DFT results

compound  space group  case  functional  remark  E_f [eV]
BaPd2SbSn  P4/nmm, #129  neutral Va_Ba defect, 30-atom supercell, referenced to the pure elements  DFT-PBEsol  -  3.9
HfMoPdTi  P4mm, #99  neutral Va_Mo defect, 32-atom supercell, referenced to the pure elements  MS-PBEl  doubtful: it includes the strain energy of another functional's geometry  2.3
CaPbSr2Te4  P2/m, #10  neutral Va_Te defect (next to 1 Ca, 2 Pb and 3 Sr), 32-atom supercell, referenced to the pure elements  SevenNet-l3i5 (machine-learned potential)  -  2.0
LaMgPd  P-62m, #189  neutral Mg_La defect, 27-atom supercell, referenced to the pure elements  PET-OMat-S (machine-learned potential)  -  0.7
Au3Ba2MgZn4  P-4m2, #115  neutral Ba_i defect, 30-atom supercell, referenced to the pure elements  DFT-r2SCAN  doubtful: it includes the strain energy of another functional's geometry  2.8
LuAlO3  Imma  neutral O vacancy (3-fold site), 40-atom cell, from the pure elements  DFT-PBEsol  -  6.6
Br2I4PtRb2  I4/mmm, #139  neutral Rb_i defect, 36-atom supercell, referenced to the pure elements  DFT-HSE06  doubtful: it includes the strain energy of another functional's geometry  -0.5
HfN5Ti3V  Cm, #8  neutral Va_Ti defect (site 3 of 3), 30-atom supercell, referenced to the pure elements  PET-OMat-S (machine-learned potential)  -  2.9
CrN5Ti2Zr2  R3m, #160  neutral Va_Zr defect (site 1 of 2), 40-atom supercell, referenced to the pure elements  r2SCAN+rVV10  doubtful: it includes the strain energy of another functional's geometry  2.7
HfVBr6  P-31m  neutral Hf interstitial, 24-atom cell, from the pure elements  DFT-r2SCAN  doubtful: it includes the strain energy of another functional's geometry  2.3
Ca2GaIn8  P4/mmm, #123  neutral Va_In defect (site 2 of 3), 33-atom supercell, referenced to the pure elements  DFT-PBEsol  doubtful: it relaxed to a cell whose proportions differ from the given one's by over 8%  0.9
ordered Ga0.75Al0.25As0.75Sb0.25  R3m, #160  neutral Va_Sb defect (next to 3 Al and 1 Ga), 48-atom supercell, referenced to the pure elements  GAM  doubtful: it includes the strain energy of another functional's geometry  1.5
IrRhSr6  Amm2, #38  neutral Va_Sr defect (site 4 of 4), 24-atom supercell, referenced to the pure elements  r2SCAN+D3(BJ)  -  1.4
Nb2PdS6  C2/m, #12  neutral Pd_S defect (site 2 of 3), 27-atom supercell, referenced to the pure elements  DFT (LDA)  doubtful: it includes the strain energy of another functional's geometry  2.2
ordered Rb0.5K1.5NaBi  P3m1, #156  neutral Va_K defect (next to 4 Bi, 1 K, 3 Na and 3 Rb), 32-atom supercell, referenced to the pure elements  DFT (LDA)  doubtful: it includes the strain energy of another functional's geometry  1.4
S4Se6Sn4Zr  P3m1, #156  neutral Zr_Sn defect (site 3 of 4), 45-atom supercell, referenced to the pure elements  mBEEF  doubtful: it includes the strain energy of another functional's geometry  -2.8
CGeSiSn  I212121, #24  neutral Si_C defect, 32-atom supercell, referenced to the pure elements  PBEsol+D3(BJ)  doubtful: it includes the strain energy of another functional's geometry  -0.3
ordered TiSi0.5Ge1.5  C222, #21  neutral Va_Ge defect (10-fold site), 36-atom supercell, referenced to the pure elements  DFT-PBEsol  -  1.9
HfMgPd2  P63/mmc, #194  neutral Hf_Mg defect, 32-atom supercell, referenced to the pure elements  LAK  doubtful: it includes the strain energy of another functional's geometry  0.6
InAl3P2Sb2  P3m1  neutral In-on-P antisite (next to 3 Al and 1 In), 32-atom cell, from the pure elements  DFT-r2SCAN  doubtful  2.8
B2CrV  Amm2, #38  neutral Va_V defect, 28-atom supercell, referenced to the pure elements  DFT-r2SCAN  -  3.7
Mg3MnN3  P-3, #147  neutral H_i defect, 42-atom supercell, referenced to the pure elements  PET-OMat-S (machine-learned potential)  -  0.3
S2Se3TeZr3  -  neutral Va_Zr defect (next to 4 S and 2 Se) in a sheet, 27-atom supercell, referenced to the pure elements  vdW-DF-C09  doubtful: it includes the strain energy of another functional's geometry  6.1
B4NiY  I4/mmm, #139  neutral Va_Y defect (site 2 of 2), 24-atom supercell, referenced to the pure elements  DFT-PBEsol  -  5.4
CaClInO2  C2/m, #12  neutral Va_In defect, 30-atom supercell, referenced to the pure elements  DFT-HSE06  doubtful: it includes the strain energy of another functional's geometry  8.7
InMnTiS3  Cmcm  neutral In interstitial, 36-atom cell, from the pure elements  BEEF-vdW  not the ground state; doubtful: it includes the strain energy of another functional's geometry  3.2
AgAu  P-3m1, #164  neutral Va_Au defect, 36-atom supercell, Au-rich conditions  DFT-HSE06  doubtful: it includes the strain energy of another functional's geometry  0.6
ordered CoGe0.625Si0.375  R3, #146  neutral Si_Ge defect (site 3 of 3), 32-atom supercell, referenced to the pure elements  DFT-r2SCAN  -  -0.9
AlSn3Zr5  P63/mcm, #193  neutral Va_Zr defect (7-fold site), 36-atom supercell, referenced to the pure elements  DFT-HSE06  doubtful: it includes the strain energy of another functional's geometry  2.7
B2W3  P4/mbm, #127  neutral Va_B defect, 30-atom supercell, W-rich conditions  PET-OMAD-S (machine-learned potential)  -  0.5
ordered In0.25Ga0.5Al0.25As  Pmm2, #25  neutral Va_Ga defect (site 3 of 3), 32-atom supercell, referenced to the pure elements  SevenNet-0 (machine-learned potential)  -  1.9
MnSi2V5  P-4m2, #115  neutral vanadium-on-manganese antisite, 32-atom supercell, referenced to the pure elements  PET-OMat-S (machine-learned potential)  -  0.2